DFT (PBEsol) predicts that AuAg5Zn6 (space group P-1) (remark: doubtful: the k-mesh, or the interpolation on it, may be too coarse) has a mean density of states in a window of roughly ±0.4 eV centred on E_F of 0.236 states/eV per atom. DFT (PBEsol) predicts that LaSm3N4 (space group Pm-3m) has a mean density of states in a window of roughly ±0.4 eV centred on E_F of 2.525 states/eV per atom, a spin polarization near the Fermi level of 96.54 %, a Voigt–Reuss–Hill shear modulus of 76.72 GPa, a Hill-averaged Young's modulus of 192.9 GPa, a Γ-point frequency of the computational cell's topmost phonon branch of 286.2 cm⁻¹ and a maximum spin magnetic moment on a single atom of 5.085 μ_B. WC predicts that PtIn6 (space group P4/mmm) has a mean density of states in a window of roughly ±0.4 eV centred on E_F of 0.476 states/eV per atom. r²SCAN+rVV10 predicts that an Ir atom occupying a Pt lattice site (next to 1 Al, 7 Ni and 4 Pt) in Pt6Ni5Al (space group C2/m) (16.7% Ir-doped) has a mean density of states in a window of roughly ±0.4 eV centred on E_F of 0.918 states/eV per atom, a spin polarization near the Fermi level of -45.38 %, a net μ_spin per cell of 6.226 μ_B and a maximum spin magnetic moment on a single atom of 0.976 μ_B. BEEF-vdW predicts that La substituting for Sr in Ba5Sr4Ca4 (space group P-1) (1 in 8) has a mean density of states in a window of roughly ±0.4 eV centred on E_F of 1.557 states/eV per atom. HISS gives a Zr atom occupying a Ti lattice site in TiRh5 (space group Cmmm) (1 in every 6 substituted) a mean density of states in a window of roughly ±0.4 eV centred on E_F of 0.607 states/eV per atom. MS0 gives Ti3FeAl3Si2 (space group P-62m) a mean density of states in a window of roughly ±0.4 eV centred on E_F of 0.648 states/eV per atom. AM05 predicts that Zr4Nb4Ni (space group I4/mmm) has a mean density of states in a window of roughly ±0.4 eV centred on E_F of 1.288 states/eV per atom. TM predicts that Br substituting for Se (site 3 of 3) in Ti5Se8 (space group C2/m) (1 in 16) has a mean density of states in a window of roughly ±0.4 eV centred on E_F of 0.730 states/eV per atom. r²SCAN+rVV10 predicts that an In atom occupying a Ni lattice site in A15 V3Ni (1 in every 8 substituted) has a mean density of states in a window of roughly ±0.4 eV centred on E_F of 1.260 states/eV per atom. MVS predicts that a nanosheet of ordered Ge0.4Si0.6C has a mean density of states in a window of roughly ±0.4 eV centred on E_F of 0.101 states/eV per atom. hybrid DFT (HSE06) gives Zr15TaHg16 (space group I4/mmm) a mean density of states in a window of roughly ±0.4 eV centred on E_F of 0.746 states/eV per atom. mTASK gives a neutral Ga-on-S antisite (site 1 of 2) in Y4GaAsS2 (space group P2/m) (supercell size: 32 atoms) a mean density of states in a window of roughly ±0.4 eV centred on E_F of 0.303 states/eV per atom. DFT (r2SCAN) predicts that a neutral Ti vacancy defect (site 2 of 4) in Ti9VSi6 (space group P312) (supercell size: 32 atoms) has a mean density of states in a window of roughly ±0.4 eV centred on E_F of 0.634 states/eV per atom. hybrid DFT (HSE06) gives Mg3Y3PtPd2 (space group P31m) a mean density of states in a window of roughly ±0.4 eV centred on E_F of 0.598 states/eV per atom. r²SCAN+SOC gives a Sn atom occupying a Sb lattice site in ordered AlAs0.5Sb0.5 (space group R-3m) (1 in every 13 substituted) a mean density of states in a window of roughly ±0.4 eV centred on E_F of 0.313 states/eV per atom.